Sn on Ga's site next to interstitial O in beta-Ga2O3 (C2/m) (charge -1, on the O site with 3 Ga at 1.84 to 1.94 Å and the Ga site with 6 O at 1.94 to 2.07 Å) was studied in r²SCAN, where its net atomic charge from Bader analysis for one Ga atom 2.9 Å from the center of the defect equals 1.95 e, its net atomic charge from Bader analysis for one O atom 3.0 Å from the center of the defect equals -1.31 e, its net atomic charge from Bader analysis for one Ga atom 3.1 Å from the center of the defect equals 1.94 e, its ⟨q_Bader⟩ over 2 O atoms at 3.4 Å from the defect centre equals -1.30 e, its net atomic charge from Bader analysis for one O atom 3.5 Å from the center of the defect equals -1.31 e and its net atomic charge from Bader analysis for one O atom 3.7 Å from the center of the defect equals -1.29 e.
cubic AlAgLi2 (F-43m, #216) (crystal structure from r2SCAN) was studied in r2SCAN with spin–orbit coupling + Boltzmann transport with a constant mean free path (remark: not checked against measurements), where its transverse Lorentz-force magnetoresistance Δρ/ρ (mean over three axes, B × MFP = 100 T nm) equals 0.47 %, its transverse Lorentz-force magnetoresistance Δρ/ρ (mean over three axes, B × MFP = 1000 T nm) equals 17 %, its orbital magnetoresistance with field parallel to current (average of three axes, B times mean free path = 100 T nm) equals 0.25 % and its orbital magnetoresistance with field parallel to current (average of three axes, B times mean free path = 1000 T nm) equals 8.7 %.
Substitutional I (IGe) in Ge-I was studied in r2SCAN with HSE06 band edges (remark: a charge may not be stable; this method missed its lab check), where its highest stable charge state equals 2 e.
The band of the antisymmetric N-H stretch of NH2 bonded to Si (3 modes per cell) at the reacting site before the step N-H* + SiMe3(NMe2) → N-SiMe3* + HNMe2 on Si(100)-(2×1) surface made up of H–Si–Si–NH2 dimers with all NH2 groups on one side of the row (computational cell 1.2 nm² in area) was studied in r2SCAN+rVV10, where its intensity-weighted average harmonic wavenumber equals 3569 cm^-1, its Morse estimate of the anharmonic vibrational wave number equals 3410 cm^-1 and its ω_harm (D in place of H) equals 2630 cm^-1.
An O atom (bonded to 2 In and 2 Zn; 2.99 Å from the defect) at interstitial H (charge -1; as a hydroxyl; nearest metals Zn at 2.0 Å, In at 2.4 Å, In at 2.7 Å, In at 2.7 Å and In at 3.0 Å) in amorphous In-Zn-O with In:Zn = 1:1 was studied in LAK on r2SCAN geometries (remark: such values missed their lab check; a learned potential made the glass; metals trap two of the electrons, and in HSE06 such forms are almost never as stable as charge +1), where its ¹⁷O C_Q equals -1.90 MHz.
The migration of a substitutional Mo impurity atom into a neighboring V_Rh in cubic Rh (Fm-3m, #225) (hop length 2.69 Å, hop vector (0, 0.5, 0.5) in units of the lattice vectors a, b, c) was studied in PBEsol + a wind-force scattering model (remark: the same calculation in r2SCAN missed its lab check; its sign is often wrong in transition metals), where its electromigration wind-force coefficient K, Z*_wind × ρ, with j parallel to the jump vector (negative = force in the direction of electron flow) equals 142 μΩ cm.
P substituting for O (PO) in cubic MgO (Fm-3m, #225) (overall spin moment 1 μB when the defect charge is +4, 0 μB when it is +3) was studied in HISS (remark: it has rearranged away from the named sites; one charge is never the lowest (negative U); an unsure charge correction; such values missed their lab check), where its ΔE_rel at q = +4, initial geometry q = +3 equals 1.31 eV, its Huang-Rhys parameter for charge state +4, from the relaxed geometry of charge state +3 equals 19, its effective vibrational energy ħΩ of the charge +4 state along the +4/+3 configuration coordinate equals 60 meV, its ΔE_rel at q = +3, initial geometry q = +4 equals 1.38 eV, its Huang-Rhys parameter for charge state +3, from the relaxed geometry of charge state +4 equals 20 and its effective vibrational energy ħΩ of the charge +3 state along the +4/+3 configuration coordinate equals 61 meV.
Within r²SCAN, an O atom (bonded to 2 In, 1 Ga and 1 Zn; to 1 In, 1 Ga and 2 Zn without the defect; 3.28 Å from the defect) at interstitial H (charge -1; as a hydroxyl; nearest metals Ga at 2.4 Å, Zn at 2.4 Å, Zn at 2.6 Å, Zn at 2.7 Å and Zn at 2.9 Å) in amorphous In-Ga-Zn oxide (In:Ga:Zn = 2:1:2) (remark: not checked against measurements; a learned potential made the glass; metals trap two of the electrons, and in HSE06 such forms are almost never as stable as charge +1; includes a lasting rearrangement of the glass; without the cell's charged background, about 0.2 eV higher per unit of positive charge; with the core hole its sign may differ) is found to have an initial-state O 1s core-level binding energy shift relative to the O average in the defect-free film of -0.20 eV and an initial-state contribution to the O 1s binding energy shift, referenced to the same atom with no defect present of -0.56 eV.
A Zn atom (neighbours O at 1.98, 2.00, 2.02, 2.08 and 2.11 Å; nearest metal Ga at 2.79 Å) in amorphous In-Ga-Zn oxide (In:Ga:Zn = 3:1:1) (defect-free, quenched sample 2) was studied in LAK ΔSCF on r2SCAN geometries (remark: not checked against measurements; a learned potential made the glass), where its Zn 2p XPS binding energy shift vs. the mean over Zn atoms in the defect-free film equals -0.15 eV.
Within GGA-PBEsol, hydrogen interstitial in an amorphous HfO2 capacitor stack with Ru(0001) electrodes (electrode side of interface 1, 3.2 Å from the interface, 10.5×10¹³ /cm²) (remark: one site in one model; only its sign was checked against measurements) is found to have an electron barrier shift (positive for an increase in effective work function) of 0.00 eV.
the gas-phase reaction Mo(OMe)6 + NH3 → Mo(NH2)(OMe)5 + MeOH was studied in PBE0-D3(BJ) (remark: not checked against measurements; the barrier from the reactants' complex may be much higher), where its ΔH^‡ at 298 K for one step, referenced to isolated reactants equals 78.7 kJ mol⁻¹ and its single-step activation entropy from isolated reactants at T = 298 K, p = 1 bar equals -184 J/(mol K).
The reaction MoCl5 → MoCl4* + Cl* at a full inhibitor layer of bis(dimethylamino)dimethylsilane (bound by SiMe2(NMe2)2 + H* → SiC4H12N* + C2H7N; 2.0 per nm²), less one molecule per cell, on a-TiO2 slab with 4.1 surface OH per nm² (surface cell area 1.46 nm², p = 10 Pa) was studied in transition-state theory on HSE06-D3(BJ)//r2SCAN+rVV10 (remark: not checked against measurements; a product has no bond to the surface, and might desorb; from a constrained structure, not a true saddle; one patch of a glass that a learned potential made; the product can fall back, so it assumes a further step that takes 1 s; with estimated vibrations), where its log10 of the site-normalized net reaction rate in s⁻¹ at 250 °C, with competing channels neglected equals 3.5, its log10 of the site-normalized net reaction rate in s⁻¹ at 400 °C, with competing channels neglected equals 1.4 and its log10 of the site-normalized net reaction rate in s⁻¹ at 550 °C, with competing channels neglected equals -1.4.
Within r2SCAN + Landauer transport, the fcc-Cu(111)/bcc-Ta(110)/fcc-Cu(111) double interface enclosing 7 atomic planes of Ta (layers named in order from the bottom, domain matching 14:10:14 in surface cells, strain within 2.1%, close-packed rows offset in azimuth by 9° then 9° relative to the preceding layer, two leads crystallographically aligned) (remark: this method missed its lab check on sharp joins of pure metals; an idealized interface) is found to have a RA product of 1.42 fΩ m², an average probability of electron reflection of 61.3 % and a specific Landauer conductance (per unit area) of 0.4321 ×10¹⁵ S/m².
Sb on Se's site in monoclinic As2Se3 (P21/c) (on the 4e site with 2 As neighbours at a mean 2.45 Å) was studied in r2SCAN+rVV10 with HSE06 band edges (remark: a further charge may be stable; this method missed its lab check), where its lowest stable defect charge state equals -1 e.
Within RPBE-D3//r2SCAN+rVV10, atomic N adsorbed on amorphous HfO2 with 6.7 F per nm² (coverage 0.84 per nm²) (remark: not checked against measurements; one small patch, and a learned potential made the glass; the surface is metastable, as it has a lower form; a bond of the surface opens) is found to have an Ead (negative values indicate attraction to the surface) of -1.78 eV and a binding energy relative to ½ N2 (negative = more stable than ½ N2) of 3.28 eV.
Within GGA-PBEsol, the exchange of a host Lu atom with a neighboring Lu vacancy in cubic LuAl2 (Fd-3m, #227) (hop length 3.34 Å, hop vector (0.25, 0.25, 0.25) in units of the lattice vectors a, b, c) (remark: not checked against measurements) is found to have a forward hop barrier of 0.89 eV.
Within HSE06 on r2SCAN geometries, a Ga atom (bonded to 5 O; 3.84 Å from the defect) at interstitial H (charge +1; as a hydroxyl; nearest metals Ga at 2.4 Å, Ga at 2.6 Å, In at 2.7 Å, Ga at 2.9 Å and Ga at 3.6 Å) in amorphous In-Ga-O with In:Ga = 1:5 (remark: such values missed their lab check; a learned potential made the glass) is found to have a C_Q(⁷¹Ga) of -21.9 MHz.
A Zn atom (bonded to 4 O at 1.89 to 2.12 Å) in amorphous InGaZnO4 (cooled at 270 K/ps) (defect-free, quenched sample 1) was studied in LAK on r2SCAN geometries (remark: such values missed their lab check; a learned potential made the glass), where its ⁶⁷Zn C_Q equals 26.0 MHz.
Within r2SCAN with spin–orbit coupling + Boltzmann transport with a constant mean free path, rock-salt SnSb (Fm-3m) (r2SCAN structure) (remark: not checked against measurements; without dispersion, so weakly bound layers or chains may lie too far apart) is found to have a transverse Lorentz-force magnetoresistance Δρ/ρ (mean over three axes, B × MFP = 100 T nm) of 0.88 %, a transverse Lorentz-force magnetoresistance Δρ/ρ (mean over three axes, B × MFP = 1000 T nm) of 17 %, an orbital magnetoresistance with field parallel to current (average of three axes, B times mean free path = 100 T nm) of 0.14 % and an orbital magnetoresistance with field parallel to current (average of three axes, B times mean free path = 1000 T nm) of 4.6 %.
the gas-phase dissociation Si(NMe2)(OMe)2⁺ → Si(OMe)2 + NMe2⁺ was studied in ωB97M-V//ωB97X-D3(BJ) (remark: not checked against measurements; a ground state's spin is unsure; the ion is taken intact, though it has a lower isomer), where its dissociation energy D_0 equals 5.07 eV.
A surface Si atom (bonded to 3 O, and to Si of the adsorbate; 1.7 Å below the adsorbate-free surface's top heavy atom) beside reacted SiF2 (turned into F2HOSi (with OH from the slab, on Si)) on (101)-oriented α-cristobalite SiO2 with a single-silanol surface concentration of 4.9 × 10¹⁴ cm⁻² (surface coverage 0.61 nm⁻²) was studied in PBEsol ΔSCF on r2SCAN+rVV10 geometries (remark: its lab check passed, but had no case like this; other products may be lower), where its EB(Si 2p3/2) (adsorbate-free surface E_vac = 0, calibrated to one experimental line) equals 107.90 eV and its Si 2p3/2 chemical shift referenced to the substrate's own Si 2p3/2 line equals -0.50 eV.
Within r2SCAN-D4//ωB97X-D3(BJ), the gas-phase dissociative electron attachment e⁻ + Ni(CO)2(PMe3) → Ni(CO)2⁻ + PMe3 (remark: not checked against measurements; the double hybrid and the other functionals disagree) is found to have a thermochemical threshold Eth(0 K) of 0.99 eV.
Within r2SCAN+rVV10, one He atom in amorphous ZrO2 (at one cell's lowest site, centred 2.43 Å from the nearest atom of the undisturbed glass, closest contact He to Zr 2.48 Å, at rest) (remark: a learned potential made the glass) is found to have a highest harmonic frequency from the guest-only partial Hessian of 390 cm^-1, a 2nd highest harmonic normal-mode frequency of the gas species with the glass network fixed of 290 cm^-1 and a rigid-host harmonic frequency ω of guest mode 3 (in descending order of frequency) of 260 cm^-1.
Within r2SCAN+rVV10, F at the coincidence interface of Ir(111) with two sheets of graphene (1 solute per 0.83 nm², 13:16 surface-cell coincidence, twist 13.9°, graphene strain -0.5% and -0.5%) (remark: not checked against measurements; an idealized interface, with no sites tried inside the graphene) is found to have a fracture-surface segregation energy of a solute in Ir, from a bulk substitutional site to the Ir fracture surface, negative if bound of -4.45 eV.
Sc(OH)F(H2O)–OSc(OH)2(H2O) in aqueous solution (before any attack on the bond shown by the dash, its lowest tautomer has a proton moved) was studied in B3LYP-D4/C-PCM, where its d(Sc–O) for the bond to the leaving group equals 2.064 Å.
the gas-phase reaction MoOI4 → MoOI3 + I was studied in a collision-limit estimate on ωB97M(2)//PBE0-D3(BJ) (remark: not checked against measurements), where its upper-limit estimate of log10(k∞ / s⁻¹) at T = 200 °C equals 9.8, its upper-limit estimate of log10(k∞ / s⁻¹) at T = 300 °C equals 11.1 and its upper-limit estimate of log10(k∞ / s⁻¹) at T = 400 °C equals 12.0.
Cu in an interstitial position (Cu_i) in zinc-blende Si0.5Ge0.5 (an ordered alloy, charge 0, spin 1/2, about Td symmetry, nucleus: Si with 4 Ge at 2.40 Å, 4.61 Å from the atom with the most spin, mean of 12 alike) was studied in PBEsol on HSE06 geometries (remark: probably depends on the cell's size; the isotropic part lacks core polarization), where its ²⁹Si isotropic hyperfine coupling constant equals -2.12 MHz and its anisotropic ²⁹Si hyperfine constant b (A∥ = a + 2b) equals -0.96 MHz.
Within r2SCAN+rVV10, individual Cr atom on a free-standing 1H-WSe2 membrane with a single-atom W vacancy (adatom arriving from the upper side, at its relaxed position) is found to have an atoms-in-molecules (AIM) charge on Cr of 1.07 e, a Hirshfeld spin moment of Cr of 1.57 μ_B, a total spin moment of the cell of 0 μ_B and a shortest Cr–Se interatomic distance of 2.46 Å.
Within TASK, a Si dangling bond (backed by two Si and one Ge, a centre of the Pb family) with B in place of the Si near the interface of SiO2 on Si0.5Ge0.5(001) strained to Si (0.9 Å into the Si0.5Ge0.5 from interface 1) (remark: one site in one model; the same calculation in HSE06 missed its lab check) is found to have an ε(0/-1) − E_VBM, Si0.5Ge0.5 of 0.46 eV.
atomic Co adsorbed on Si-terminated CoSi2(111) was studied in rev-vdW-DF2 (remark: this method missed its lab check), where its formation energy relative to Co(s) equals -0.24 eV.
Within RPBE//rev-vdW-DF2, Si* on Mo(110) with 10.7 pre-adsorbed Si* per nm² (slab area 1.12 × 10⁻¹⁴ cm² per cell) (remark: the same calculation in rev-vdW-DF2 missed its lab check on clean surfaces; an adsorbed state may be short-lived) is found to have a formation energy referenced to gas-phase SiH4 and H2 of -0.50 eV and a coverage-induced change in adsorption energy from the clean surface (positive if weaker) of 0.39 eV.
An O vacancy (charge +1; the missing O was bonded to 2 Ga and 1 Zn; nearest metals Zn at 2.0 Å, Ga at 2.3 Å, Ga at 2.4 Å, Ga at 3.0 Å and In at 3.4 Å) in amorphous In-Ga-Zn oxide (In:Ga:Zn = 1:3:2) was studied in r²SCAN (remark: not checked against measurements; a learned potential made the glass; this form is never the stable one in HSE06), where its standard deviation σ of the entire In, Ga and H hyperfine pattern in ESR equals 257.4 mT, its square root of the second central moment of the full EPR spectrum due to In, Ga and H hyperfine interactions without the nucleus contributing most equals 31.7 mT and its participation ratio (PR) of the spin density as a fraction of a roughly 170-atom cell equals 0.052.